{"compound": "amorphous HfO2 with 6.7 OH per nm²", "system": "reaction O-H* + HfCl4 → O-HfCl3* + HCl at a full inhibitor layer of butyl(dimethylamino)dimethylsilane (bound by SiMe2(nBu)(NMe2) + H* → SiC6H15* + C2H7N; 2.5 per nm²), less one molecule per cell,, 1.19 nm² cell, gas at 10 Pa", "method": "transition-state theory on optB88-vdW//r²SCAN+rVV10", "remark": "not checked against measurements; one patch of a glass that a learned potential made; with estimated vibrations", "log10(r_net / s⁻¹) per site at 150 °C, competing reactions neglected": 1.4, "log10(r_net / s⁻¹) per site at 250 °C, competing reactions neglected": 3.5, "log10(r_net / s⁻¹) per site at 350 °C, competing reactions neglected": 4.0}